Calculated properties

AlPO4 (framework type CAN) at T = 360 K and p = 3 bar, single-gas CF4 adsorption; our DFT code (PBE-D4); isosteric heat of adsorption (Qst) 35.4 kJ mol⁻¹; migration barrier through the crystal 0.153 RT; log10 of the zero-pressure isotherm slope (Henry constant) in mmol/(g bar) 0.902
ATS-structured BPO4 at a temperature of 325 K and a pressure of 3.5 bar, single-gas CF4 adsorption; VASP (PBE-TS); isosteric heat of adsorption (Qst) 37.0 kJ mol⁻¹; migration barrier through the crystal 0.782 RT; log10 of the zero-pressure isotherm slope (Henry constant) in mmol/(g bar) 1.93